monoclinic V$_4$Li$_2$Na$_2$Se$_5$S$_3$ (space group Cm, No. 8) by HSE06 -> mixing energy relative to NaLiV$_2$S$_4$ and NaLiV$_2$Se$_4$ in the P-3m1 structure 13.29 meV per atom